1. hexagonal Pr (0001) on a cubic VIr3 (100) substrate: r2SCAN+rVV10 work of interfacial separation 4.12 J/m^2, shortest nearest-neighbor distance across the interface 2.76 Å, contact potential -1.84 eV
2. tetragonal YSi2 (001) on a cubic NbRh3 (100) substrate: r2SCAN+rVV10 work of interfacial separation 6.02 J/m^2, shortest nearest-neighbor distance across the interface 2.31 Å, contact potential -0.114 eV
3. orthorhombic Nb3B4 (001) on a cubic Co2FeGa (111) substrate: r2SCAN+rVV10 work of interfacial separation 5.26 J/m^2, shortest nearest-neighbor distance across the interface 2.20 Å, contact potential -0.0550 eV
4. P-3m1 BaMg2P2(0001) on P-3m1 Pr2O3(0001), fit 2: r2SCAN+rVV10 work of interfacial separation 1.15 J/m^2, shortest nearest-neighbor distance across the interface 1.96 Å, interface dipole (ID) 0.144 eV
5. cubic Li2S (111) on a cubic InP (111)B substrate, coincidence cell 2: r2SCAN+rVV10 work of interfacial separation 0.765 J/m^2, shortest nearest-neighbor distance across the interface 2.41 Å, interface dipole (ID) -0.784 eV
6. tetragonal CdZnTe2 (100) [zincblende (110)] on a cubic ScPtSb (110) substrate: r2SCAN+rVV10 work of interfacial separation 1.45 J/m^2, shortest nearest-neighbor distance across the interface 2.62 Å, interface dipole (ID) -0.0737 eV
7. orthorhombic W2C (010) on a tetragonal MgSb2O6 (101) substrate: r2SCAN+rVV10 (remark: this method failed a lab check: work of separation) work of interfacial separation 3.27 J/m^2
8. cubic Li (110) on a cubic YRh2 (110) substrate: r2SCAN+rVV10 work of interfacial separation 2.30 J/m^2, shortest nearest-neighbor distance across the interface 2.35 Å, contact potential -0.976 eV